Calculated properties

| formula | case | method | remark | net s spin on the atom (in its PAW sphere) [electrons] | net p spin on the atom (in its PAW sphere) [electrons] | net d spin on the atom (in its PAW sphere) [electrons] |
|---|---|---|---|---|---|---|
| amorphous phase of InGaZnO4 (3 K/ps quench) | In atom (neighbours O at 2.05, 2.16, 2.19 and 2.37 Å; nearest metal Zn at 2.95 Å; 2.04 Å from the defect) at an O vacancy holding one H (charge 0; as H on metal; the missing O was bonded to 1 In, 1 Ga and 1 Zn; nearest metals Ga at 2.0 Å, In at 2.0 Å, Zn at 2.1 Å, Zn at 2.8 Å and Ga at 3.0 Å) | HSE06 on r2SCAN geometries | a learned potential made the glass; it may ionize in a larger cell; this form is never the stable one in HSE06 | 0.060 | 0.029 | 0.006 |